First-principles data

formula, space group, system, theory, remark, result
lithium tellurate, C2/c, "element: Li, temperature: 600, vacancies: 2", "PET-MAD corrected by r²SCAN, by classical dynamics", perhaps an upper limit, log10 Li self-diffusivity (or upper limit) in MD simulations with a DFT-corrected force field at T = 600 K and 2% Li-site vacancy concentration -6.68 cm²/s
KLi2(OH)3, P21/m, -, "PET-MAD corrected by r²SCAN+rVV10, by classical dynamics", an upper limit, "log10 Li self-diffusivity (or upper limit) in MD simulations with a DFT-corrected force field at T = 600 K and 2% Li-site vacancy concentration -7.41 cm²/s; log₁₀ of the 600 K Li ionic conductivity σ (Li vacancy fraction 2%, may be an upper limit) -2.58 log₁₀ of S/cm"
Li5O2(OH), P21, "element: Li, temperature: 600, vacancies: 2", "PET-MAD corrected by r²SCAN, by classical dynamics", an upper limit, "log10 Li self-diffusivity (or upper limit) in MD simulations with a DFT-corrected force field at T = 600 K and 2% Li-site vacancy concentration -6.44 cm²/s; log₁₀ of the 600 K Li ionic conductivity σ (Li vacancy fraction 2%, may be an upper limit) -1.14 log₁₀ of S/cm"
Li4O(OH)2, C2/m, "element: Li, temperature: 600, vacancies: 2", "PET-MAD corrected by r²SCAN, by classical dynamics", an upper limit, "log10 Li self-diffusivity (or upper limit) in MD simulations with a DFT-corrected force field at T = 600 K and 2% Li-site vacancy concentration -6.21 cm²/s; log₁₀ of the 600 K Li ionic conductivity σ (Li vacancy fraction 2%, may be an upper limit) -1.01 log₁₀ of S/cm"